First-principles data

| Compound | Space group | Functional | Total energy with respect to the P63/mmc structure [meV per atom] |
|---|---|---|---|
| BN | No. 187 | LDA | -2.14 |